Computed values

Crystal & Symmetry & Theory & Result & expt. \\
\hline
hexagonal niobium diboride & - & r2SCAN & theoretical density 6.87 g/cm^3; cohesive energy per atom 7.03 eV per atom; Fermi-level density of states 0.33 per eV per atom & density = 6.97 g/cm³ (hexagonal), cohesive energy = 480.3 kcal/mol (derived from formation enthalpy at 298 K) \\
Tl2Pt3S4 & R-3m & r2SCAN+rVV10 & E$_f$ -0.38 eV per atom & - \\
Cs$_2$Hg$_3$Te$_4$ & Ibam, orthorhombic & r2SCAN+rVV10 & calculated E$_g$ 1.52 eV & - \\
monoclinic Ba$_2$CoSi$_2$O$_7$ & - & PBE+U & E$_f$ -2.97 eV per atom & - \\